According to DFT (r2SCAN), CdGaLi3 (space group P21/m) has a nearest neighbours (Li–Ga) of 2.65 Å, a nearest neighbours (Li–Li) of 2.71 Å and a nearest neighbours (Li–Cd) of 2.76 Å. According to DFT (r2SCAN), Ga2PtY5 (space group I4/mcm) has an electrons per atom (filled shells, Y 4d) of 1.9, a band centre from the Fermi level (filled shells, Y 4d) of -1.59 eV, an electrons per atom (filled shells, Pt 5d) of 9.0, a band centre from the Fermi level (filled shells, Pt 5d) of -3.24 eV, an electrons per atom (filled shells, Ga 4s) of 1.1 and a band centre from the Fermi level (filled shells, Ga 4s) of -6.32 eV. At the DFT (r2SCAN) level, CoIrS4 (space group P21/c) shows a formation energy of -0.47 eV per atom. According to r2SCAN+rVV10, Au2Bi5Ca4 (space group P2/m) has a colour CIELAB (L*) of 85, a colour CIELAB (a*) of -2, a colour CIELAB (b*) of 10 and a colour CIELAB (C*) of 10. According to DFT (r2SCAN), BaNi4Sb2 (space group R-3m) has a mean Bader charge (Ba) of 1.16 e, a mean Bader charge (Ni) of -0.12 e and a mean Bader charge (Sb) of -0.34 e. At the DFT (r2SCAN) level, Co2In4Y5 (space group Pbam) shows a nearest neighbours (Y–Co) of 2.79 Å, a nearest neighbours (Co–In) of 2.82 Å and a nearest neighbours (Y–In) of 3.15 Å. According to DFT (r2SCAN), Sr(AsF3)(AsF6)2 (space group P212121) has a nearest neighbours (As–F) of 1.70 Å and a nearest neighbours (Sr–F) of 2.45 Å. At the r2SCAN+rVV10 level, Ba6OP3 (space group Cmc21) shows a net magnetic moment of 0.09 μB per atom. According to DFT (r2SCAN), BaClCuO2 (space group Cmcm) has a mean electron effective mass of 1.90 electron masses. According to r2SCAN+rVV10, CdK4P2 (space group R-3m) has a formation energy of -0.46 eV per atom. According to DFT (r2SCAN), zirconium diphosphide (space group P4/nmm) has a plasma frequency of 5.17 eV, a rms Fermi velocity of 7.46 ×10⁵ m/s, a resistivity times mean free path of 15.2 ×10⁻¹⁶ Ω m², a lowest plasma frequency of 2.09 eV, a highest plasma frequency of 6.16 eV and a resistivity times mean free path along best axis of 11.0 ×10⁻¹⁶ Ω m². According to r2SCAN+rVV10, lithium scandium bromide (space group C2) has a mean electron effective mass of 4.20 electron masses. According to r2SCAN+U, F9MgNi2Rb3 (space group P-3m1) has a Neel temperature of 52 K, a mean field temperature of 117 K, a Curie Weiss temperature of -123 K, a magnon bandwidth of 30 meV, a fastest magnon speed of 11 km/s and a slowest magnon speed of 3.0 km/s. At the DFT (r2SCAN) level, AcH2Pt (space group R-3m) shows an electrons per atom (filled shells, Ac 6d) of 1.9, a band centre from the Fermi level (filled shells, Ac 6d) of -3.68 eV, an electrons per atom (filled shells, Ac 5f) of 0.4, a band centre from the Fermi level (filled shells, Ac 5f) of -3.72 eV, an electrons per atom (filled shells, Pt 5d) of 8.9 and a band centre from the Fermi level (filled shells, Pt 5d) of -3.88 eV. At the DFT (r2SCAN) level, Ba2BiGe3Pt4 (space group P-4m2) shows a quadrupole coupling size (Bi) of 405 MHz and a highest NQR line (Bi) of 67.5 MHz. According to DFT (r2SCAN), BaGa2Ge2 (space group P-3m1) has a mean Bader basin volume (Ba) of 27.9 Å³, a mean Bader basin volume (Ga) of 20.0 Å³ and a mean Bader basin volume (Ge) of 28.2 Å³. At the DFT (r2SCAN) level, P7Pd9Ti5 (space group Amm2) shows a nearest neighbours (Pd–P) of 2.35 Å and a nearest neighbours (Ti–P) of 2.51 Å. According to r2SCAN+rVV10, C6H9ClN2O2 (space group C2/c) has an electrons per atom (filled shells, N 2p) of 3.4, a band centre from the valence band top (filled shells, N 2p) of -5.12 eV, an electrons per atom (filled shells, Cl 3p) of 5.6 and a band centre from the valence band top (filled shells, Cl 3p) of -0.86 eV. At the DFT (r2SCAN) level, Ga8IrY2 (space group P4/mmm) shows an interband ε2 (0.5 eV) of 55, an interband ε2 (0.75 eV) of 38, an interband ε2 (1 eV) of 34, an interband ε2 (1.25 eV) of 35, an interband ε2 (1.5 eV) of 35 and an interband ε2 (2 eV) of 24. According to DFT (r2SCAN), CoSc2Zn16 (space group R3m) has a states at the Fermi level of 0.33 per eV per atom. At the r2SCAN+rVV10 level, InS2Te (space group R-3m) shows a volume of 25.2 Å³ per atom. According to r2SCAN+U, CsBaCoF6 (space group Imma) has an electrons per atom (filled shells, Cs 5p) of 6.0, a band centre from the valence band top (filled shells, Cs 5p) of -4.80 eV, an electrons per atom (filled shells, Ba 5p) of 5.9, a band centre from the valence band top (filled shells, Ba 5p) of -8.91 eV, an electrons per atom (filled shells, Co 3d) of 6.6 and a band centre from the valence band top (filled shells, Co 3d) of -4.42 eV. At the DFT (r2SCAN) level, CFe2Ga2La2 (space group C2/m) shows a mean Bader basin volume (La) of 22.5 Å³, a mean Bader basin volume (Fe) of 15.4 Å³, a mean Bader basin volume (Ga) of 22.5 Å³ and a mean Bader basin volume (C) of 14.4 Å³. According to r2SCAN+U, CrO3Pb (space group Pm-3m) has a permittivity at 633 nm (ε1) of 3.6 and a permittivity at 633 nm (ε2) of 1.5. At the DFT (r2SCAN) level, GaIn2Pd4Sr (space group R-3m) shows an absorption of a small sphere in water (400 to 700 nm) of 32 μm²/μm³ and an absorption of a small sphere in water (700 to 1350 nm) of 3.8 μm²/μm³. According to DFT (r2SCAN), AlCu4Mg (space group F-43m) has a formation energy of -0.13 eV per atom. According to DFT (r2SCAN), HfZr3Se6 (space group C2/m) has a states at Fermi level with spin-orbit coupling of 0.48 per eV per atom. At the r2SCAN+rVV10 level, GdAsTe (space group Pnma) shows a nearest neighbours (As–As) of 2.61 Å, a nearest neighbours (Gd–As) of 3.01 Å and a nearest neighbours (Gd–Te) of 3.12 Å. According to DFT (r2SCAN), K8Cr4UO18(NO3)2 (space group P-1) has a field gradient Vzz (U) of 86.2 ×10²¹ V/m², a field gradient's asymmetry (U) of 0.11, a field gradient Vzz (N) of -0.153 ×10²¹ V/m², a field gradient's asymmetry (N) of 0.34, a quadrupole coupling size (N) of 0.076 MHz and a highest NQR line (N) of 0.063 MHz. At the DFT (r2SCAN) level, Ag3Se3Y (space group P-31m) shows a calculated least direct gap of 1.07 eV. At the r2SCAN+rVV10 level, CuFrS3Th (space group Cmcm) shows a field gradient Vzz (Fr) of 15.5 ×10²¹ V/m², a field gradient's asymmetry (Fr) of 0.95, a field gradient Vzz (Cu) of -0.89 ×10²¹ V/m², a field gradient's asymmetry (Cu) of 0.73, a quadrupole coupling size (Cu) of 4.73 MHz and a highest NQR line (Cu) of 2.57 MHz. According to DFT (r2SCAN), Au2CNV4 (space group P-3m1) has an interband ε2 (0.5 eV) of 53, an interband ε2 (0.75 eV) of 39, an interband ε2 (1 eV) of 44, an interband ε2 (1.25 eV) of 42, an interband ε2 (1.5 eV) of 34 and an interband ε2 (2 eV) of 35.